{"formula": "Mo₃Cu₄Al₄", "sg": "Cm", "case": "neutral Al_Mo (site 3 of 3), vs. pure elements, 33 atoms/cell", "xc": "r2SCAN+D3(BJ)", "defect formation energy [eV]": -0.34}
{"formula": "TaRu", "case": "thin (010)-oriented layer, around 10 angstroms thick, outermost ruthenium swapped out for copper", "xc": "WC", "WF [eV]": 4.63}
{"formula": "TaMo3", "sg": "C2/m", "case": "(100) surface, 4.7 Å film", "xc": "DFT-PBEsol", "electronic density of states near the Fermi level (within about 0.2 eV) [states/eV per atom]": 1.259}
{"formula": "BiSb₅Se₆Te₃", "sg": "Cm", "xc": "r2SCAN+D3(BJ)", "computed minimum vertical band gap [eV]": 0.637}